Simulation summary

Al occupying a Ru site at the coincidence-site-lattice Σ7 (321)[-111] symmetric tilt boundary in CsCl-type RuAl, in place of an ruthenium atom 2.2 Å from the boundary plane, one antisite atom per 1.00 nm²
functional: r2SCAN
remark: not checked against measurements
energy change on moving the solute from a substitutional site in bulk RuAl to the segregation site: -0.17 eV